First-principles data

diamond cubic elemental silicon (Fd-3m), fluorine interstitial defect neighboring a monovacancy (F_i–Va_Si), charge 0, spin 1/2, about Cs symmetry, nucleus: Si with 3 Si at 2.35 to 2.48 Å, 3.84 Å from the atom with the most spin, mean of 2 alike | r2SCAN on HSE06 geometries (remark: the isotropic part lacks core polarization) | isotropic ²⁹Si hyperfine coupling a: -35.6 MHz | axial ²⁹Si hyperfine coupling b (A∥ = a + 2b): -1.53 MHz
tetragonal (P42/nmc) HfO2 with Ti on 12.5% of the cation sites, clamped to the polar phase's (001) plane at -2% biaxial strain, in its own lowest orientation, one quasi-random Hf28Ti4O64 cell | r2SCAN+rVV10 (remark: not checked against measurements; the tetragonal cell is distorted, and is tetragonal only on average) | mean optical permittivity: 4.88
aqueous Y-O scission with H3PO4 as the etching species (Y(OH)2(H2O)-OY(OH)2(H2O) cluster for Y2O3), pathway with the entering group first bound to the metal, at 1 M etchant with 3 more explicit waters | PBE0-D3(BJ)/SMD//B3LYP-D4 (remark: this method missed its lab check; in ωB97M-V/SMD it lies below a neighboring minimum, so is no barrier from that side; includes the metal's uptake of water; the metal may hold too few waters; forms with a further bridge, which can be much lower, were left out) | Gibbs energy of the second transition state relative to the separated reactants (H transfer, 25 °C): -135.9 kJ/mol
formation of H2O and GeH3(OOH) from H2O2 and GeH3(OH) in aqueous solution, 1 molar in pure water, molecules treated as undissociated, explicit solvent omitted | r2SCAN-D4/SMD//B3LYP-D4 (remark: checked against only a few measurements) | Gibbs energy of reaction at 25 °C: 4.8 kJ/mol